crystal & symmetry & case & method & remark & result & measured \\
\hline
NaBa2RuO6 & - & (110) film, about 12 Å thick & PBEsol+DMFT & - & largest lasting moment of a d shell in the paramagnet 0.815 μB; largest instantaneous moment of a d shell 1.810 μB; mass enhancement of the quasiparticles 1.408 & - \\
Al & - & (10$\bar{1}$1) thin film, about 11 Å thick & HSE06 & - & calculated band gap 0.00 eV & - \\
Pt$_2$Co & No. 189 & (10$\bar{1}$0) surface plane, 18.9 Å film & LDA & - & net moment 0.90 μB/atom & - \\
SnSb$_3$ & No. 166 & Pb$_\text{Sb}$, 1 in 24 & BEEF-vdW & doubtful: it includes the strain energy of another functional's geometry & substitution energy 0.46 eV & - \\
ordered Si$_{0.5}$Ge$_{0.5}$ & No. 8 & (010) surface plane, 7.9 Å film, hydrogen-capped & rev-vdW-DF2 & - & ionization energy 4.72 eV & - \\
GaIrBa$_2$N & No. 123 & - & PBEsol & - & density of states within about 0.4 eV of the Fermi level 0.573 states/eV per atom; shear modulus (Hill average) 22.87 GPa; Young's modulus (Hill average) 61.54 GPa; elastic constant C11 95.61 GPa; elastic constant C12 21.17 GPa; elastic constant C13 32.11 GPa & - \\
CoAgCs$_2$I$_5$Cl & No. 8 & - & SevenNet-l3i5+D3(BJ) (machine-learned potential) & - & transverse speed of sound in a polycrystal 0.972 km/s; elastic Debye temperature 97.99 K & - \\
tetradymite-type Bi$_2$Se$_2$Te & - & I$_\text{Se}$, 1 in 14 & r2SCAN+D3(BJ) & doubtful & substitution energy 0.27 eV & - \\
Co$_3$RhRu$_2$ & No. 156 & (11$\bar{2}$0) surface plane, 7.9 Å film & PBEsol & - & density of states within about 0.2 eV of the Fermi level 1.323 states/eV per atom; spin polarisation near the Fermi level -27.29 %; largest spin moment on one atom 1.945 μB & - \\
ZnPtSrBa & No. 160 & (11$\bar{2}$0) surface plane, 8.9 Å film & r2SCAN+SOC & doubtful: it includes the strain energy of another functional's geometry & surface energy 0.57 J/m2 & - \\
V6PtAl & Pm-3 & - & r2SCAN & - & density of states within about 0.4 eV of the Fermi level 1.100 states/eV per atom & - \\
PtRu & No. 123 & (110) surface plane, 5.7 Å film & PBEsol+DMFT & - & largest lasting moment of a d shell in the paramagnet 0.415 μB; largest instantaneous moment of a d shell 1.721 μB; mass enhancement of the quasiparticles 1.280 & - \\
Re2SSe2Te & P-1 & ultrathin sheet, 2 layers & LDA & - & ionization energy 5.24 eV & - \\
PtNiCo$_2$B$_4$ & No. 8 & - & RPA@r2SCAN & doubtful: the cell and its end members may not have kept one structure & energy of mixing from CoNiB2 and CoPtB2 in the C2/m structure 10.93 meV/atom & - \\
La2Pt4InSi3 & C222 & - & r2SCAN & - & density of states within about 0.4 eV of the Fermi level 0.488 states/eV per atom & - \\
GaBiO4 & Cmmm & - & vdW-DF3-opt2 & - & volume 12.1 Å³/atom & - \\
PtLa$_8$Ge$_5$ & No. 82 & - & HSE06 & - & calculated gap between filled and empty levels 0.000 eV & - \\
Ga$_6$Mn$_5$ & No. 71 & (001) surface plane, 17.7 Å film & r2SCAN & - & work function 4.37 eV & - \\
Ni$_3$Si & No. 139 & - & r2SCAN & - & lattice constant a 3.494 Å; lattice constant c 13.68 Å; density 8.120 g/cm³; mean distance to the nearest neighbour 2.430 Å; shortest distance between two atoms 2.422 Å & Ni3Si (cubic, Pm-3m): density 7.9 g/cm³ \\
AlMnCr & No. 107 & (100) surface plane, 7.1 Å film & MS1 & doubtful & density of states within about 0.2 eV of the Fermi level 0.528 states/eV per atom; spin polarisation near the Fermi level 7.64 %; largest spin moment on one atom 3.648 μB & - \\
SnZn$_6$Ag$_6$ & No. 12 & Cd$_\text{Ag}$ (site 3 of 3), 1 in 12 & LDA & doubtful: it includes the strain energy of another functional's geometry & substitution energy 0.14 eV & - \\
WSnCu$_6$Se$_8$ & No. 216 & Pd$_\text{Cu}$, 1 in 24 & LDA & - & calculated gap between filled and empty levels 0.000 eV & - \\
Pt$_3$MnO$_8$ & - & neutral V$_\text{O}$ (next to 1 Mn and 2 Pt) in a sheet, 36-atom cell, from the pure elements & r2SCAN & not the ground state & defect formation energy 2.52 eV & - \\
ordered In$_{0.125}$Ga$_{0.875}$Sb & No. 25 & - & PBEsol & - & lattice constant a 4.361 Å; lattice constant b 8.739 Å; lattice constant c 12.30 Å & - \\